Computed values

| Crystal | Space group | System | Functional | Remark | Maximum zone-center phonon frequency (no LO-TO splitting) [cm-1] |
|---|---|---|---|---|---|
| C6H16ClIN2Zn | C2/c | at 1 GPa | r2SCAN+D3(BJ) | without LO-TO splitting | 3167 |